Relaxed structures from a DFT study of Mg on C's site next to Sn on C's site in C (Fd-3m)

They can include metastable forms and reference structures, such as a clean host or a free molecule. Learned potentials proposed many of the starting structures, and made any amorphous part.

A periodic cell (C510MgSn, charge +1, net moment 1 μB), relaxed in r2SCAN:
512
Lattice="0 0 14.2401 0 -14.2401 0 14.2401 0 0" pbc="T T T"
C 1.779 -12.466 0
C 0.003 -3.564 0.002
C 3.573 -3.573 0.001
C 1.787 -1.787 0.007
C 12.466 -1.779 0
C 0.004 -0.004 0.002
C 3.563 -0.003 0.002
C 6.232 -8.057 0.834
C 4.429 -6.295 0.816
C 8.057 -6.232 0.834
C 6.294 -4.43 0.816
C 0.892 -13.355 0.891
C 4.451 -13.351 0.889
C 11.575 -13.351 0.888
C 8.018 -13.344 0.885
C 2.667 -11.578 0.887
C 6.232 -11.576 0.882
C 9.796 -11.574 0.884
C 13.35 -11.576 0.888
C 0.883 -9.801 0.886
C 4.448 -9.805 0.877
C 8.017 -9.807 0.872
C 11.573 -9.796 0.884
C 2.657 -8.033 0.875
C 9.806 -8.018 0.872
C 13.344 -8.018 0.885
C 0.873 -6.242 0.881
C 11.576 -6.232 0.882
C 2.661 -4.477 0.877
C 13.351 -4.452 0.889
C 9.804 -4.448 0.877
C 0.898 -2.677 0.897
C 4.477 -2.661 0.878
C 8.032 -2.658 0.875
C 11.577 -2.667 0.887
C 2.677 -0.898 0.897
C 6.242 -0.873 0.881
C 9.801 -0.883 0.886
C 13.355 -0.892 0.891
C 3.441 -5.514 1.641
C 5.513 -3.441 1.641
C 7.126 -8.929 1.749
C 5.35 -7.18 1.693
C 8.928 -7.127 1.749
C 7.179 -5.351 1.693
C 5.344 -14.234 1.779
C 8.916 -14.225 1.776
C -0.001 -12.465 1.78
C 3.558 -12.464 1.779
C 7.124 -12.46 1.775
C 10.687 -12.459 1.777
C 1.774 -10.69 1.776
C 5.338 -10.691 1.77
C 8.907 -10.688 1.772
C 12.459 -10.687 1.777
C 3.551 -8.916 1.77
C 10.688 -8.907 1.772
C 14.224 -8.916 1.776
C 1.734 -7.16 1.769
C 12.459 -7.124 1.775
C 10.691 -5.338 1.77
C 14.234 -5.344 1.779
C 1.787 -3.573 1.795
C 8.915 -3.552 1.77
C 12.464 -3.558 1.779
C 0.003 -1.781 1.784
C 3.572 -1.787 1.795
C 10.69 -1.774 1.776
C 7.16 -1.734 1.769
C 1.781 -0.003 1.784
C 12.464 0 1.78
C 6.314 -6.315 2.434
C 8.057 -8.058 2.627
C 2.668 -13.351 2.672
C 6.233 -13.345 2.669
C 9.8 -13.342 2.668
C 13.349 -13.349 2.671
C 0.885 -11.576 2.67
C 4.447 -11.575 2.667
C 8.014 -11.572 2.665
C 11.573 -11.574 2.668
C 2.659 -9.804 2.667
C 6.231 -9.806 2.655
C 9.803 -9.804 2.663
C 13.341 -9.801 2.668
C 0.861 -8.036 2.667
C 4.442 -8.026 2.658
C 11.572 -8.014 2.665
C 2.606 -6.288 2.651
C 9.806 -6.231 2.655
C 13.345 -6.234 2.669
C 0.881 -4.453 2.675
C 8.026 -4.443 2.658
C 11.575 -4.447 2.667
C 2.658 -2.658 2.704
C 9.803 -2.659 2.667
C 13.35 -2.668 2.672
C 6.288 -2.606 2.651
C 0.882 -0.882 2.678
C 4.453 -0.882 2.675
C 8.036 -0.861 2.667
C 11.576 -0.885 2.67
Sn 4.724 -4.725 2.952
C 5.326 -8.925 3.545
C 8.921 -8.922 3.548
C 7.2 -7.2 3.455
C 8.925 -5.326 3.545
C 3.557 -14.233 3.566
C 7.128 -14.227 3.561
C 10.69 -14.23 3.56
C 14.234 -14.234 3.563
C 1.775 -12.463 3.562
C 5.339 -12.459 3.56
C 8.905 -12.456 3.558
C 12.46 -12.46 3.56
C 3.55 -10.69 3.558
C 7.121 -10.686 3.554
C 10.686 -10.686 3.557
C 14.229 -10.69 3.56
C 1.748 -8.929 3.56
C 12.456 -8.905 3.558
C 3.48 -7.173 3.563
C 10.686 -7.121 3.554
C 14.226 -7.128 3.561
C 1.754 -5.34 3.567
C 12.459 -5.34 3.56
C 10.69 -3.551 3.558
C 14.233 -3.557 3.566
C 7.172 -3.48 3.563
C 1.76 -1.76 3.57
C 5.339 -1.754 3.567
C 12.462 -1.775 3.562
C 8.929 -1.749 3.56
C 3.44 -3.44 3.735
Mg 6.034 -6.034 4.245
C 6.229 -11.571 4.449
C 9.793 -11.569 4.449
C 8.015 -9.799 4.443
C 11.569 -9.793 4.449
C 6.219 -8.076 4.437
C 9.798 -8.015 4.443
C 8.075 -6.219 4.437
C 11.57 -6.229 4.449
C 0.883 -13.346 4.455
C 4.448 -13.344 4.455
C 8.015 -13.341 4.452
C 11.573 -13.344 4.451
C 2.662 -11.575 4.452
C 13.344 -11.573 4.451
C 0.871 -9.807 4.452
C 4.436 -9.805 4.45
C 2.619 -8.054 4.454
C 13.341 -8.015 4.452
C 4.209 -6.312 4.544
C 0.871 -6.235 4.457
C 2.595 -4.418 4.522
C 9.805 -4.436 4.45
C 13.344 -4.448 4.454
C 6.311 -4.209 4.544
C 0.87 -2.66 4.465
C 11.575 -2.662 4.452
C 4.418 -2.595 4.522
C 8.053 -2.619 4.454
C 2.66 -0.871 4.465
C 6.235 -0.872 4.457
C 9.807 -0.871 4.452
C 13.346 -0.883 4.455
C 1.771 -14.229 5.349
C 8.907 -14.228 5.343
C 12.459 -14.234 5.344
C 3.555 -12.459 5.345
C 7.121 -12.455 5.342
C 10.681 -12.456 5.341
C 14.234 -12.46 5.344
C 1.767 -10.69 5.344
C 5.334 -10.685 5.341
C 8.901 -10.681 5.339
C 12.456 -10.682 5.341
C 3.531 -8.927 5.346
C 7.119 -8.913 5.34
C 10.681 -8.902 5.339
C 14.227 -8.907 5.343
C 8.912 -7.12 5.34
C 12.454 -7.122 5.342
C 10.685 -5.335 5.341
C 12.458 -3.555 5.345
C 8.926 -3.531 5.346
C 10.69 -1.767 5.344
C 14.229 -1.772 5.349
C 5.339 -14.225 5.351
C 5.24 -7.195 5.419
C 1.751 -7.13 5.352
C 3.474 -5.341 5.4
C 14.225 -5.339 5.351
C 7.194 -5.24 5.419
C 1.727 -3.55 5.388
C 5.341 -3.474 5.401
C 7.13 -1.751 5.353
C 3.55 -1.728 5.389
C 2.664 -13.342 6.239
C 6.231 -13.34 6.236
C 9.793 -13.342 6.233
C 13.347 -13.347 6.234
C 0.881 -11.573 6.235
C 4.445 -11.571 6.234
C 8.01 -11.567 6.231
C 11.568 -11.568 6.231
C 2.653 -9.805 6.237
C 6.223 -9.798 6.235
C 9.788 -9.788 6.228
C 13.342 -9.793 6.233
C 0.871 -8.017 6.238
C 8.004 -8.005 6.224
C 11.567 -8.011 6.231
C 9.798 -6.223 6.235
C 13.34 -6.231 6.236
C 11.571 -4.445 6.234
C 9.805 -2.653 6.237
C 13.342 -2.664 6.239
C 0.883 -0.883 6.239
C 8.017 -0.871 6.238
C 11.573 -0.881 6.235
C 4.407 -8.055 6.277
C 2.615 -6.232 6.279
C 6.217 -6.218 6.296
C 0.856 -4.444 6.262
C 4.438 -4.438 6.252
C 8.054 -4.407 6.277
C 2.654 -2.654 6.257
C 6.232 -2.615 6.279
C 4.444 -0.856 6.262
C 3.555 -14.221 7.14
C 7.122 -14.227 7.128
C 10.682 -14.233 7.123
C 14.236 -14.236 7.127
C 1.773 -12.458 7.127
C 5.338 -12.455 7.126
C 8.901 -12.455 7.122
C 12.457 -12.458 7.123
C 3.552 -10.687 7.127
C 7.118 -10.681 7.122
C 10.678 -10.678 7.12
C 14.233 -10.682 7.123
C 1.767 -8.906 7.127
C 5.329 -8.92 7.14
C 8.897 -8.897 7.117
C 12.454 -8.902 7.122
C 3.53 -7.125 7.149
C 7.119 -7.12 7.133
C 10.68 -7.119 7.122
C 14.227 -7.123 7.128
C 5.325 -5.325 7.147
C 8.92 -5.329 7.14
C 12.455 -5.338 7.126
C 10.687 -3.552 7.127
C 14.221 -3.556 7.14
C 3.548 -3.549 7.139
C 7.125 -3.53 7.149
C 1.77 -1.77 7.138
C 8.906 -1.767 7.127
C 12.458 -1.774 7.127
C 1.745 -5.339 7.153
C 5.339 -1.746 7.153
C 0.886 -13.349 8.016
C 4.446 -13.339 8.022
C 8.012 -13.342 8.014
C 11.57 -13.346 8.013
C 2.663 -11.572 8.017
C 6.228 -11.569 8.013
C 9.79 -11.567 8.01
C 13.346 -11.57 8.013
C 0.881 -9.794 8.015
C 4.442 -9.802 8.023
C 8.008 -9.788 8.008
C 11.566 -9.79 8.01
C 2.652 -8.017 8.027
C 6.223 -8.015 8.018
C 9.788 -8.008 8.008
C 13.342 -8.012 8.014
C 0.869 -6.232 8.029
C 4.435 -6.23 8.027
C 8.014 -6.223 8.018
C 11.569 -6.229 8.013
C 2.657 -4.447 8.026
C 6.23 -4.436 8.027
C 9.802 -4.443 8.023
C 13.339 -4.447 8.022
C 0.881 -2.665 8.023
C 4.446 -2.657 8.026
C 8.017 -2.653 8.027
C 11.572 -2.664 8.017
C 2.664 -0.881 8.023
C 6.231 -0.869 8.029
C 9.794 -0.881 8.015
C 13.348 -0.886 8.016
C 1.776 -14.237 8.909
C 5.34 -14.228 8.912
C 8.903 -14.233 8.902
C 12.46 -14.237 8.904
C 3.557 -12.458 8.908
C 7.121 -12.456 8.902
C 10.68 -12.457 8.901
C 14.237 -12.46 8.904
C 1.774 -10.683 8.903
C 5.337 -10.686 8.906
C 8.9 -10.678 8.898
C 12.457 -10.681 8.901
C 3.552 -8.907 8.908
C 7.119 -8.902 8.901
C 10.678 -8.9 8.898
C 14.233 -8.903 8.902
C 1.766 -7.124 8.911
C 5.334 -7.121 8.906
C 8.902 -7.119 8.901
C 12.456 -7.121 8.902
C 3.55 -5.338 8.911
C 7.121 -5.335 8.906
C 10.685 -5.337 8.906
C 14.228 -5.34 8.912
C 1.772 -3.556 8.911
C 8.906 -3.552 8.908
C 12.457 -3.557 8.908
C 5.337 -3.55 8.911
C 3.555 -1.773 8.911
C 7.123 -1.766 8.911
C 10.683 -1.774 8.903
C 14.236 -1.776 8.909
C 2.667 -13.35 9.796
C 6.231 -13.344 9.794
C 9.792 -13.347 9.791
C 13.349 -13.35 9.793
C 0.886 -11.573 9.793
C 4.447 -11.573 9.794
C 8.011 -11.568 9.788
C 11.57 -11.57 9.79
C 2.664 -9.796 9.793
C 6.229 -9.794 9.789
C 9.79 -9.79 9.787
C 13.346 -9.793 9.791
C 0.881 -8.015 9.794
C 4.445 -8.015 9.792
C 8.011 -8.011 9.787
C 11.568 -8.011 9.788
C 2.662 -6.232 9.796
C 6.229 -6.23 9.791
C 9.793 -6.229 9.789
C 13.344 -6.231 9.794
C 0.884 -4.449 9.797
C 4.447 -4.447 9.796
C 8.014 -4.445 9.792
C 11.573 -4.447 9.794
C 2.666 -2.667 9.798
C 6.232 -2.662 9.796
C 9.796 -2.664 9.793
C 13.349 -2.667 9.796
C 0.888 -0.888 9.797
C 4.449 -0.884 9.797
C 8.014 -0.881 9.794
C 11.572 -0.887 9.793
C 7.123 -14.234 10.68
C 10.683 -14.237 10.68
C 1.778 -12.463 10.683
C 5.34 -12.46 10.68
C 8.902 -12.458 10.678
C 12.46 -12.46 10.681
C 3.557 -10.687 10.678
C 7.121 -10.682 10.676
C 10.68 -10.681 10.677
C 14.237 -10.683 10.68
C 1.773 -8.906 10.679
C 5.338 -8.906 10.675
C 8.902 -8.902 10.674
C 12.458 -8.903 10.678
C 3.555 -7.125 10.678
C 7.122 -7.122 10.674
C 10.682 -7.121 10.676
C 14.234 -7.124 10.68
C 1.774 -5.341 10.683
C 5.34 -5.34 10.678
C 8.906 -5.339 10.675
C 12.46 -5.34 10.68
C -0.001 -3.559 10.685
C 3.558 -3.558 10.684
C 7.124 -3.555 10.678
C 10.687 -3.557 10.679
C 1.778 -1.779 10.686
C 5.341 -1.775 10.683
C 8.906 -1.774 10.679
C 12.462 -1.778 10.683
C 0 0 10.685
C 3.559 0.001 10.685
C 0.89 -13.353 11.574
C 4.45 -13.349 11.57
C 8.014 -13.348 11.568
C 11.573 -13.35 11.57
C 2.667 -11.576 11.57
C 6.231 -11.575 11.564
C 9.793 -11.571 11.567
C 13.35 -11.573 11.57
C 0.886 -9.796 11.569
C 4.447 -9.802 11.56
C 8.013 -9.794 11.562
C 11.57 -9.793 11.567
C 2.664 -8.019 11.563
C 6.232 -8.016 11.56
C 9.794 -8.013 11.562
C 13.348 -8.014 11.568
C 0.883 -6.234 11.567
C 4.449 -6.235 11.563
C 8.016 -6.232 11.56
C 11.574 -6.231 11.564
C 2.668 -4.452 11.57
C 13.349 -4.451 11.57
C 6.234 -4.449 11.563
C 9.802 -4.448 11.56
C 0.891 -2.67 11.575
C 4.451 -2.668 11.57
C 8.019 -2.665 11.563
C 11.575 -2.668 11.57
C 2.67 -0.891 11.575
C 6.234 -0.884 11.567
C 9.796 -0.887 11.569
C 13.353 -0.89 11.574
C 5.34 -10.692 12.448
C 3.556 -8.919 12.442
C 7.123 -8.909 12.446
C 1.772 -7.129 12.449
C 5.341 -7.131 12.444
C 8.909 -7.124 12.446
C 7.13 -5.341 12.444
C 10.692 -5.341 12.448
C 8.918 -3.556 12.442
C 7.128 -1.772 12.449
C 5.343 -14.235 12.455
C 8.906 -14.237 12.457
C 0 -12.464 12.461
C 3.559 -12.465 12.46
C 7.123 -12.461 12.454
C 10.683 -12.461 12.457
C 1.776 -10.688 12.458
C 8.903 -10.683 12.453
C 12.46 -10.684 12.457
C 10.683 -8.903 12.453
C 14.236 -8.906 12.457
C 12.46 -7.124 12.454
C 3.558 -5.346 12.451
C 14.235 -5.343 12.455
C 1.781 -3.563 12.462
C 5.345 -3.558 12.451
C 12.465 -3.559 12.46
C 0.003 -1.781 12.464
C 3.563 -1.781 12.462
C 10.688 -1.777 12.458
C 1.781 -0.004 12.464
C 12.464 0 12.461
C 6.234 -13.347 13.344
C 9.796 -13.35 13.347
C 0.888 -11.577 13.349
C 4.45 -11.577 13.345
C 8.015 -11.575 13.342
C 11.573 -11.573 13.347
C 2.666 -9.802 13.342
C 6.232 -9.81 13.329
C 9.795 -9.795 13.342
C 13.349 -9.796 13.347
C 0.884 -8.018 13.344
C 4.447 -8.04 13.317
C 8.018 -8.019 13.33
C 11.574 -8.015 13.342
C 2.662 -6.244 13.33
C 6.238 -6.238 13.328
C 9.809 -6.232 13.329
C 13.347 -6.234 13.344
C 0.883 -4.455 13.342
C 4.454 -4.455 13.338
C 8.04 -4.447 13.317
C 11.577 -4.45 13.345
C 6.244 -2.662 13.33
C 9.802 -2.666 13.342
C 4.455 -0.883 13.342
C 8.017 -0.885 13.344
C 11.576 -0.889 13.349
C 2.67 -13.355 13.352
C 13.353 -13.353 13.351
C 2.676 -2.677 13.356
C 13.355 -2.671 13.352
C 0.894 -0.895 13.355
C 7.128 -14.231 14.232
C 10.688 -14.238 14.237
C 5.341 -12.464 14.235
C 8.906 -12.46 14.234
C 12.463 -12.463 14.238
C 3.556 -10.691 14.234
C 7.124 -10.692 14.226
C 10.683 -10.684 14.234
C 14.237 -10.688 14.237
C 1.772 -8.916 14.231
C 5.342 -8.933 14.205
C 8.907 -8.907 14.227
C 12.459 -8.906 14.234
C 3.551 -7.166 14.187
C 7.133 -7.133 14.209
C 10.692 -7.124 14.226
C 14.23 -7.128 14.232
C 1.76 -5.351 14.218
C 5.345 -5.346 14.207
C 8.933 -5.342 14.205
C 12.463 -5.341 14.235
C 7.166 -3.551 14.187
C 10.69 -3.557 14.234
C 5.351 -1.76 14.218
C 8.915 -1.772 14.231
